Calculated properties

Q: What does SevenNet-l3i5+D3(BJ) (machine-learned potential) give for an ultrathin sheet of HfSSe (space group P3̄m1) (1L)?
A: The energy of formation is -1.4 eV/atom.

Task: estimate the TPSS result for YRe₂GeC (space group Cmcm) (remark: doubtful: it includes the strain energy of another functional's geometry).
Answer: energy of formation -0.3 eV/atom

Task: estimate the DFT-r2SCAN result for Zr3Si3N8 (space group R3) (remark: doubtful: it includes the strain energy of another functional's geometry).
Answer: energy of formation -1.3 eV/atom

Q: What does PET-OMat-S (machine-learned potential) give for neutral Seᵢ in PbSnSSe (space group R3m) (28-site supercell, all Δμ = 0 relative to the elemental phases)?
A: The defect formation energy is 1.6 eV.